Computed values

According to r2SCAN ΔSCF on r2SCAN+rVV10 geometries, a C atom (in C5H14InO; bonded to 3 H and In; one of 2 alike) of reacted InMe2(OiPr) (turned into C5H14InO (with H from the slab, on O)) on α-cristobalite SiO2(101) with 4.9 single silanols per nm² (coverage 0.61 per nm²) (remark: not checked against measurements; other products may be lower) has a core-level C 1s binding-energy shift (relative to C bonded to 3 H and In in gaseous InMe2(OiPr)) of -0.32 eV, an initial-state part of the C 1s shift (relative to C bonded to 3 H and In in gaseous InMe2(OiPr)) of 0.29 eV and a final-state (screening) part of the C 1s shift (relative to C bonded to 3 H and In in gaseous InMe2(OiPr)) of -0.61 eV.
According to PBEsol ΔSCF on r2SCAN+rVV10 geometries, a C atom (in C4H10O3P; bonded to 2 H, C and P) of reacted BuPO3H2 (split into C4H10O3P (on Zr) and H (on O)) on hydroxylated (-111) face of monoclinic-phase ZrO2 bearing 4.5 bridging OH groups per square nanometer (coverage 0.75 per nm²) (remark: not checked against measurements; other products may be lower) has a core-level C 1s binding-energy shift (relative to C bonded to 2 H, C and P in gaseous BuPO3H2) of -1.04 eV.
At the r2SCAN ΔSCF on HSE06 geometries level, a C atom (bonded to 1 H at 1.10 Å and 3 Si at 1.87 Å; 0.7 Å into the 4H-SiC from the interface) in a stack of nitrided SiO2/4H-SiC(11-20) (remark: atoms' shifts narrowly missed their lab check; one small model of the interface) shows a core-level shift (CLS) of C 1s from its mean binding energy at interior sites of the 4H-SiC of 0.48 eV.
According to PBEsol ΔSCF on r2SCAN+rVV10 geometries, a C atom (in CH3; bonded to 3 H, and to Si of the surface) of reacted BMe3 (split into C2H6B (on Si) and CH3 (on Si)) on bare Si(100), with buckled dimers (p(2×2)) (coverage 0.85 per nm²) (remark: not checked against measurements; other products may be lower) has a core-level C 1s binding-energy shift (relative to C bonded to 3 H and B in gaseous BMe3) of -1.06 eV.